First-principles data

Crystal & Space group & System & Method & Result \\
\hline
TiSnPtSe$_{6}$ & P3m1, trigonal & uniaxial [1$\bar{1}$00] strain of -1% & r2SCAN+D3(BJ) & a-axis length 3.680 angstrom; lattice parameter c 17.68 angstrom; D$_{calc}$ 6.651 g cm⁻³; mean nearest-neighbour (NN) spacing 2.582 angstrom; minimum distance from Ti to its nearest neighbors 2.573 angstrom; maximum first-shell Ti–neighbour separation r$_{max}$ 2.588 angstrom \\
GeSi$_{8}$C & R3m, rhombohedral & - & r²SCAN & formation enthalpy 0.20 eV/atom \\